Simulation summary

We ran DFT-r2SCAN on neutral interstitial F (F_{i}) in F6FeTl [R-3, #148] (calculated in a cell of 32 atoms) and found that its maximum atomic displacement in the host lattice is 1.002 angstrom.
When neutral O in an interstitial position (O_{i}) in AlGa5N3Sb3 [Cm, #8] (calculated in a cell of 36 atoms) is calculated with DFT-HSE06, the maximum atomic displacement in the host lattice is 0.469 angstrom.
When neutral N in an interstitial position (N_{i}) in Ba4In2O [P21/m, #11] (calculated in a cell of 28 atoms) is calculated with DFT-r2SCAN, the maximum atomic displacement in the host lattice is 0.343 angstrom.
When neutral interstitial C (C_{i}) in CCrN4Ti4 [R3m, #160] (calculated in a cell of 40 atoms) is calculated with DFT-r2SCAN, the maximum atomic displacement in the host lattice is 0.611 angstrom.
We ran r2SCAN+D3(BJ) on a neutral Se vacancy (site 4 of 5) in TaSn4Se10 [P-3m1] (45-atom cell) (remark: doubtful: the cells may differ in a second way, such as a distortion that only some of them made, so their differences needn't come from the stated change) and found that its maximum atomic displacement in the host lattice is 0.687 angstrom.
When neutral interstitial P (P_{i}) in K2P3 [Fmmm, #69] (calculated in a cell of 30 atoms) is calculated with DFT-HSE06, the maximum atomic displacement in the host lattice is 1.267 angstrom.
When neutral N in an interstitial position (N_{i}) in AlPd5Sc2 [Pbam, #55] (calculated in a cell of 32 atoms) is calculated with DFT-r2SCAN, the maximum atomic displacement in the host lattice is 0.419 angstrom.
When a neutral Se vacancy (V_{Se}) in BaSe2Te [C2/c, #15] (calculated in a cell of 32 atoms) is calculated with DFT-PBEsol, the maximum atomic displacement in the host lattice is 0.344 angstrom.
When neutral interstitial Rh (Rh_{i}) in C2LaRh [P41, #76] (calculated in a cell of 32 atoms) is calculated with DFT-r2SCAN, the maximum atomic displacement in the host lattice is 0.450 angstrom.
We ran DFT-r2SCAN on a neutral As vacancy (V_{As}) (3-fold site) in As5La [P21/m, #11] (calculated in a cell of 36 atoms) and found that its maximum atomic displacement in the host lattice is 2.007 angstrom.
We ran DFT-PBEsol on a neutral H interstitial in Ga2Al5P4As3 [P1] (28-atom cell) and found that its maximum atomic displacement in the host lattice is 0.491 angstrom.
When neutral interstitial Zr (Zr_{i}) in Pt3Se7TeZr [P3m1, #156] (calculated in a cell of 36 atoms) is calculated with r2SCAN+D3(BJ), the maximum atomic displacement in the host lattice is 0.253 angstrom.